DFT results

## KSbS₂(001) slab [C2/c, monoclinic], 5.8 Å film
LAK results
electron affinity χ: 3.21 eV

## rhombohedral dibismuth triselenide [R3̄m, rhombohedral], 2D slab, 3 layers
r2SCAN+D3(BJ) results
CBM effective mass: 0.12 m₀